DFT results

| formula | symmetry | measured | theory | result |
|---|---|---|---|---|
| PbZn2S3 | Pmn21 | - | r²SCAN+rVV10 | calculated density 5.37 g/cm^3; energy relative to competing phases 58 meV per atom; atomization energy per atom 3.43 eV atom⁻¹ |
| YNi2Sb2 | P4/nmm, no. 129 | - | r2SCAN | calculated density 7.79 g/cm^3; energy relative to competing phases 93 meV per atom; atomization energy per atom 4.31 eV atom⁻¹; N(E_F) 0.39 per eV per atom |
| cation-ordered orthorhombic ZnTiN2 | - | - | r2SCAN | calculated density 4.90 g/cm^3; atomization energy per atom 5.00 eV atom⁻¹ |
| LuHfSbTe | R3m, no. 160 | - | PBEsol | calculated density 9.95 g/cm^3; N(E_F) 0.54 per eV per atom |
| YThSb2Te2 | P4mm, no. 99 | - | r²SCAN+rVV10 | calculated density 7.83 g/cm^3; energy relative to competing phases -25 meV per atom; atomization energy per atom 4.85 eV atom⁻¹; N(E_F) 0.21 per eV per atom |
| Ni3Cu10Zn9Ga4 | R-3m, no. 166 | - | r2SCAN | calculated density 8.68 g/cm^3; energy relative to competing phases 32 meV per atom; atomization energy per atom 3.14 eV atom⁻¹; N(E_F) 0.25 per eV per atom |
| Tl2Sn2Po3 | R-3m, no. 166 | - | vdW-DF-cx | calculated density 8.82 g/cm^3; energy relative to competing phases 42 meV per atom; N(E_F) 0.01 per eV per atom |
| 3R-TaSe2 | - | density 8.6 g/cm³ (3R) | r²SCAN+rVV10 | calculated density 8.39 g/cm^3; N(E_F) 0.47 per eV per atom |
| MgBeSbN3 | P21, no. 4 | - | r²SCAN+rVV10 | calculated density 4.79 g/cm^3; energy relative to competing phases 133 meV per atom; atomization energy per atom 4.36 eV atom⁻¹ |
| BaAc2PdO5 | P4/mbm, no. 127 | - | r2SCAN | calculated density 8.53 g/cm^3; energy relative to competing phases -6 meV per atom; atomization energy per atom 5.87 eV atom⁻¹ |
| YB3O6 | Pbcn, no. 60 | - | r²SCAN+rVV10 | calculated density 3.75 g/cm^3; energy relative to competing phases 2 meV per atom; atomization energy per atom 7.01 eV atom⁻¹ |
| ScAuGe | P63mc, no. 186 | - | r²SCAN+rVV10 | calculated density 9.45 g/cm^3; energy relative to competing phases -51 meV per atom; atomization energy per atom 4.82 eV atom⁻¹; N(E_F) 0.15 per eV per atom |
| Pb2O(CO3) | P212121, no. 19 | - | r²SCAN+rVV10 | calculated density 7.69 g/cm^3; energy relative to competing phases -15 meV per atom; atomization energy per atom 5.09 eV atom⁻¹ |
| LiSrBrCl2 | P63/mmc, no. 194 | - | r2SCAN | calculated density 2.95 g/cm^3; atomization energy per atom 3.84 eV atom⁻¹ |
| Rh2O3 | R-3c, no. 167 | density 8.2 g/cm³ (hexagonal, 298 K) | r2SCAN | calculated density 7.97 g/cm^3; energy relative to competing phases 7 meV per atom; atomization energy per atom 4.77 eV atom⁻¹ |
| SrSnO3 | Imma, no. 74 | SrSnO3 (perovskite, Pnma): density 6.434 g/cm³ (from unit-cell volume) | r2SCAN | calculated density 6.37 g/cm^3; energy relative to competing phases -36 meV per atom; atomization energy per atom 5.19 eV atom⁻¹ |
| Li2BaGe | Pmmn, no. 59 | - | r2SCAN | calculated density 3.71 g/cm^3; energy relative to competing phases -22 meV per atom; atomization energy per atom 2.74 eV atom⁻¹; N(E_F) 0.08 per eV per atom |
| Na5CN2 | R-3m, no. 166 | - | r2SCAN | calculated density 1.34 g/cm^3; energy relative to competing phases 102 meV per atom; atomization energy per atom 3.08 eV atom⁻¹; N(E_F) 0.21 per eV per atom |
| BaSrSb | I4/mmm, no. 139 | - | r²SCAN+rVV10 | calculated density 4.77 g/cm^3; energy relative to competing phases -10 meV per atom; atomization energy per atom 3.44 eV atom⁻¹; N(E_F) 0.24 per eV per atom |
| MgScAlO4 | R3m, no. 160 | - | r2SCAN | calculated density 3.54 g/cm^3; energy relative to competing phases 54 meV per atom; atomization energy per atom 6.33 eV atom⁻¹ |
| kesterite-type Cu2ZnSiTe4 | - | Cu2ZnSiTe4 (stannite, I-42m): density 5.77 g/cm³ (300 K, X-ray) | r2SCAN | calculated density 5.71 g/cm^3; energy relative to competing phases 6 meV per atom; atomization energy per atom 3.11 eV atom⁻¹ |
| Sr2PtH4 | I4/mmm, no. 139 | - | PBEsol | calculated density 5.72 g/cm^3; N(E_F) 0.32 per eV per atom |
| MgSn2 | I41/amd, no. 141 | - | r2SCAN | calculated density 5.83 g/cm^3; energy relative to competing phases 160 meV per atom; atomization energy per atom 2.71 eV atom⁻¹; N(E_F) 0.45 per eV per atom |
| Hf(CN2)2 | Pnnm, no. 58 | - | r²SCAN+rVV10 | calculated density 4.18 g/cm^3; energy relative to competing phases 88 meV per atom; atomization energy per atom 6.50 eV atom⁻¹ |